Task: estimate the WC result for tetragonal In4CsI5 [No. 87] (remark: doubtful: it includes the strain energy of another functional's geometry).
Answer: energy of formation -0.73 eV/atom

Task: estimate the HSE06 result for cubic Fe3VSe4 [No. 215] (remark: doubtful: it includes the strain energy of another functional's geometry).
Answer: energy of formation -0.63 eV/atom